First-principles data

* CaFe15InSi15O48 in P1, #1: r2SCAN+U (remark: the magnetic order is undecided) net magnetic moment μ 0.06 μ_B/atom
* Ba2Sr2Zr3O8Se2 in I4/mmm: r2SCAN meta-GGA V/N 17.2 Å3/atom
* MgGaBO4 in Imma, #74: r2SCAN meta-GGA enthalpy of formation -2.27 eV/atom
* Ba5Ge2N6 in C2/c, #15: r2SCAN+rVV10 crystallographic density D_x 5.87 g/cm3, E_compound − E_competing phases -3 meV atom⁻¹, cohesive energy (E_coh) 4.48 eV/atom
* Al2(CN2)3 in R-3c, #167: r2SCAN meta-GGA conduction-band effective mass 0.97 m_0
* SnSi9 in C2/m, #12: HSE06 hybrid DFT calculated smallest direct gap 0.78 eV, calculated band gap including spin-orbit coupling 0.69 eV
* LiHgZn3InS6 in Pm, #6: r2SCAN meta-GGA net magnetic moment μ 0.00 μ_B/atom
* (101)-oriented Sc2RuTe2 surface in I-42d, #122: r2SCAN meta-GGA E_surf 0.82 J/m^2
* 4H-Au: r2SCAN+rVV10 enthalpy of formation 0.00 eV/atom
* Rh5Bi8 in C2/m, #12: r2SCAN+rVV10 crystallographic density D_x 11.82 g/cm3, E_compound − E_competing phases 43 meV atom⁻¹, cohesive energy (E_coh) 3.99 eV/atom, density of states at the Fermi energy 0.53 per eV per atom
* HgZn3Si21P3 in P-3m1: r2SCAN+rVV10 equilibrium crystal shape (ECS) elongation 1, dominant facet family's share of the equilibrium crystal shape (ECS) area 72 %, weighted surface energy of the Wulff shape 0.64 J/m^2
* (0001)-oriented NaY2S3 surface in P-3m1, #164: r2SCAN meta-GGA E_surf 0.59 J/m^2
* LaNb3O9 in Pmma, (201) surface: DFT (PBEsol) (remark: perhaps lowered by a distortion) E_surf 0.99 J/m^2
* Cd(OH)Cl in P-3m1, #164: HSE06+D3 net magnetic moment μ 0.00 μ_B/atom
* Ti3TaIr2O in Fd-3m, (100) surface: r2SCAN meta-GGA E_vac − E_F 3.60 eV
* Ta36InSi17C18 in Cm, #8: r2SCAN meta-GGA V/N 13.9 Å3/atom
* Si20S39 in P1, #1: r2SCAN+rVV10 calculated electronic band gap 2.57 eV
* Mg34HgZnSe36 in P-3m1, #164: r2SCAN+rVV10 enthalpy of formation -1.39 eV/atom
* GeSe2 in P-3m1, #164: r2SCAN+rVV10 enthalpy of formation -0.17 eV/atom [measured: GeSe2 (phase not stated): formation enthalpy -93.2 kJ/mol (single crystal, 298.15 K, mean of two discrepant calorimetric methods, uncertainty 12 kJ/mol, fluorine combustion)]
* YMn2B2C in I4/mmm, (110) surface: r2SCAN meta-GGA E_surf 1.74 J/m^2
* Bi4Ga2O9 in P21/c, #14, carriers: electrons: HSE06 hybrid DFT smallest vertical energy difference, up to 5 eV, between the electron band and the next band near the conduction band edge in HSE06 0.10 eV
* SrZnSi in P63/mmc, #194: r2SCAN meta-GGA shear modulus μ 44 GPa, Young modulus 103 GPa
* (10-10)-oriented OsIr2 surface in P3112, #151: r2SCAN+rVV10 E_surf 3.75 J/m^2
* V16N17 in P-6m2: r2SCAN meta-GGA V/N 8.5 Å3/atom
* (001)-oriented CsSi2P3 surface in P-4m2, #115: r2SCAN+rVV10 E_vac − E_VBM 3.66 eV
* Hf8Zr7SbO32 in Cmm2, #35: r2SCAN meta-GGA enthalpy of formation -3.58 eV/atom
* MnCoPtSn in Pmmn, #59: r2SCAN meta-GGA net magnetic moment μ 1.37 μ_B/atom
* HoWO4Br in P-1, #2: r2SCAN meta-GGA V/N 17.7 Å3/atom
* VRh6Zn5 in Cmmm, #65: r2SCAN meta-GGA shear modulus μ 81 GPa, Young modulus 215 GPa
* MgS2O7 in P-1, #2: r2SCAN meta-GGA net magnetic moment μ 0.00 μ_B/atom
* (201)-oriented Mn2Ti2F15 surface in P21, #4: r2SCAN+U+rVV10 E_surf 0.20 J/m^2
* (110)-oriented BaNi2P4 surface in Immm, #71, non-spin-polarized: r2SCAN meta-GGA E_vac − E_F 2.84 eV